Calculated properties

* Ti6CN3 (P21/m), dilute Cu solute: r²SCAN enthalpy of dissolution per Cu atom 1.38 eV, E_sol(Cu) at the solubility limit 1.40 eV, lattice volume change per dissolved copper atom 9.8 Å^3, solution enthalpy difference (at saturation minus from the element) 0.02 eV
* Mn5Co3B32 (P2/m, no. 10), isolated Cu impurity: r²SCAN enthalpy of dissolution per Cu atom 1.74 eV, E_sol(Cu) at the solubility limit 1.74 eV, lattice volume change per dissolved copper atom 2.1 Å^3, solution enthalpy difference (at saturation minus from the element) 0.00 eV